{"compound": "CrV3O9", "space_group": "C2/c", "method": "r²SCAN+U", "net magnetization [μB/atom]": 0.0}
{"compound": "ScWSi", "space_group": "#62", "method": "r2SCAN meta-GGA", "Fermi-level DOS including spin-orbit effects [per eV per atom]": 0.42, "SOC-corrected cohesive energy [eV atom⁻¹]": 5.98}
{"compound": "Rb2GeI2Cl2", "space_group": "#139", "method": "r²SCAN + SOC", "VB spin splitting [meV]": 0.00, "valence-band linear Rashba/Dresselhaus spin-splitting coefficient [eV Å]": 0.00, "conduction band spin-splitting energy [meV]": 0.00, "spin-splitting parameter α of the conduction band [eV Å]": 0.00}
{"compound": "KBa2P5O15", "space_group": "Pc", "method": "r2SCAN meta-GGA", "mean Bader atomic volume of potassium [Å3]": 21.2, "mean Bader atomic volume of barium [Å3]": 24.7, "mean Bader atomic volume of phosphorus [Å3]": 2.9, "mean Bader atomic volume of oxygen [Å3]": 17.0}